{"compound": "non-crystalline Ti0.81W0.19O2.19", "method": "r2SCAN+rVV10", "remark": "a learned potential made the glass", "density ρ [g/cm³]": 4.559, "Young modulus [GPa]": 89.8, "⟨CN_cation⟩": 5.39, "average bond distance [Å]": 1.913, "energy of formation ΔE_f [eV/atom]": -3.03}
{"compound": "non-crystalline silicon boron calcium oxynitride (Si0.72B0.22Ca0.06O0.452N0.918)", "method": "r2SCAN+rVV10", "remark": "a learned potential made the glass", "density ρ [g/cm³]": 2.591, "Young modulus [GPa]": 142, "⟨CN_cation⟩": 3.85, "average bond distance [Å]": 1.734, "energy of formation ΔE_f [eV/atom]": -1.58}
{"compound": "non-crystalline Ti0.85Nb0.09Pb0.06O1.98", "method": "r2SCAN+rVV10", "remark": "a learned potential made the glass", "density ρ [g/cm³]": 4.368, "Young modulus [GPa]": 108, "⟨CN_cation⟩": 5.74, "average bond distance [Å]": 1.996, "energy of formation ΔE_f [eV/atom]": -3.17}
{"compound": "a-Ca0.66Ti0.2Mo0.08W0.06", "method": "r2SCAN", "remark": "a learned potential made the glass", "density ρ [g/cm³]": 2.668, "average coordination number Z": 12.1, "average bond distance [Å]": 3.580, "energy of formation ΔE_f [eV/atom]": 0.256}
{"compound": "amorphous Si64La36 oxide", "method": "a learned potential", "density ρ [g/cm³]": 3.840, "number density (ρ_N) [atoms/nm³]": 67.13, "⟨CN_cation⟩": 5.105}
{"compound": "non-crystalline Hf0.73Lu0.16Si0.11O1.92", "method": "r2SCAN+rVV10", "remark": "a learned potential made the glass", "density ρ [g/cm³]": 8.438, "Young modulus [GPa]": 125, "⟨CN_cation⟩": 6.06, "average bond distance [Å]": 2.093, "energy of formation ΔE_f [eV/atom]": -3.64}
{"compound": "amorphous Fe60Co24B16", "method": "r2SCAN", "remark": "a learned potential made the glass", "density ρ [g/cm³]": 7.685, "average coordination number Z": 12.3, "average bond distance [Å]": 2.480, "energy of formation ΔE_f [eV/atom]": 0.0264}
{"compound": "amorphous Si69Ba31 oxynitride with 19% N", "method": "r2SCAN+rVV10", "remark": "a learned potential made the glass", "density ρ [g/cm³]": 3.661, "Young modulus [GPa]": 67.1, "⟨CN_cation⟩": 5.08, "average bond distance [Å]": 2.203, "energy of formation ΔE_f [eV/atom]": -2.72}
{"compound": "a-W0.5B0.26Ta0.24", "method": "r2SCAN", "remark": "a learned potential made the glass", "density ρ [g/cm³]": 16.20, "energy of formation ΔE_f [eV/atom]": 0.0239}
{"compound": "amorphous Co85P10C5", "method": "r2SCAN", "remark": "a learned potential made the glass", "density ρ [g/cm³]": 8.363, "average coordination number Z": 12.0, "average bond distance [Å]": 2.469, "energy of formation ΔE_f [eV/atom]": 0.0645}
{"compound": "non-crystalline Se0.86P0.14", "method": "r2SCAN+rVV10", "remark": "a learned potential made the glass", "density ρ [g/cm³]": 4.035, "Young modulus [GPa]": 13.4, "average coordination number Z": 2.14, "average bond distance [Å]": 2.325, "energy of formation ΔE_f [eV/atom]": 0.0680}
{"compound": "a-Fe0.56Co0.2B0.16Ta0.08", "method": "r2SCAN", "remark": "a learned potential made the glass", "density ρ [g/cm³]": 8.836, "average coordination number Z": 12.2, "average bond distance [Å]": 2.515, "energy of formation ΔE_f [eV/atom]": 0.0259}